- LaMnFeO$_{5}$ (#55): HSE06 theoretical E$_{g}$ (direct) 3.05 eV
- LaUO$_{2}$(CN$_{2}$) (#8): HSE06 theoretical E$_{g}$ (direct) 1.53 eV
- VF3 (P21/c): HSE06 theoretical E$_{g}$ (direct) 3.13 eV
- Rb$_{2}$Y$_{2}$Se$_{3}$S (#156): HSE06 theoretical E$_{g}$ (direct) 3.61 eV, theoretical band gap with SOC 2.61 eV, theoretical minimum vertical band gap in the presence of SOC 3.54 eV
- Rb2KWCl8 (P-1): HSE06 theoretical E$_{g}$ (direct) 1.40 eV
- Rb$_{2}$CaBe$_{2}$Se$_{4}$ (#12): HSE06 theoretical E$_{g}$ (direct) 3.37 eV, theoretical band gap with SOC 3.29 eV
- PrHf$_{3}$F$_{15}$ (#160): HSE06 (remark: 4f levels left out) theoretical E$_{g}$ (direct) 9.24 eV, theoretical band gap with SOC 9.05 eV, theoretical minimum vertical band gap in the presence of SOC 9.07 eV
- elpasolite cesium sodium yttrium fluoride: HSE06 theoretical E$_{g}$ (direct) 9.30 eV, theoretical band gap with SOC 9.28 eV
- Li$_{2}$CdZrSe$_{4}$ (#10): HSE06 theoretical E$_{g}$ (direct) 1.17 eV, theoretical band gap with SOC 1.09 eV
- C$_{8}$H$_{20}$N$_{2}$O$_{2}$Sn (#41): HSE06 theoretical E$_{g}$ (direct) 4.88 eV, theoretical band gap with SOC 4.60 eV, theoretical minimum vertical band gap in the presence of SOC 4.87 eV
- AcHCl$_{2}$ (#11): HSE06 theoretical E$_{g}$ (direct) 5.28 eV, theoretical band gap with SOC 5.25 eV, theoretical minimum vertical band gap in the presence of SOC 5.27 eV
- NaH$_{2}$F$_{3}$ (#62): HSE06 theoretical E$_{g}$ (direct) 9.65 eV, theoretical band gap with SOC 9.64 eV
- NaFeCl$_{3}$ (#11): r2SCAN+U+rVV10 theoretical E$_{g}$ (direct) 3.28 eV
- BaV$_{2}$O$_{5}$ (#59): HSE06 theoretical E$_{g}$ (direct) 3.42 eV
- LiSrMoF6 (P312): HSE06 theoretical E$_{g}$ (direct) 4.84 eV
- Na$_{2}$UPuTe$_{4}$ (#10): HSE06 theoretical E$_{g}$ (direct) 0.69 eV